With CCSD(T)//ωB97X-D3(BJ), we obtain for cleavage of the FeCl(CO)2–Cl bond in gas-phase FeCl2(CO)2 (remark: not checked against measurements; a ground state's spin is unsure) a bond dissociation energy at 0 K of 3.50 eV. With DFT-r2SCAN, we obtain for the indium arsenide InAs [F-43m, #216] (tensile axis ∥ [210], all other σij = 0) a true tensile stress σ at ε = 15% of 8.41 GPa, a true tensile stress σ at ε = 17.5% of 9.22 GPa, a true tensile stress σ at ε = 20% of 9.81 GPa, a true tensile stress σ at ε = 22.5% of 10.1 GPa, a true tensile stress σ at ε = 24% of 10.1 GPa and a true tensile stress σ at ε = 25% of 10.1 GPa.